DFT results

Pb3GeSSe2Te, ultrathin sheet by r²SCAN => theoretical minimum direct band gap 1.448 eV
RbKBi2O4 in C2 by HSE06@PBE => theoretical minimum direct band gap 3.051 eV
La2ScAlO6 in P4/mmm, at 10 GPa by GW (G0W0@PBE) => theoretical minimum direct band gap 4.233 eV
AgNO3 in R-3c by GW (G0W0@PBE) => theoretical minimum direct band gap 3.520 eV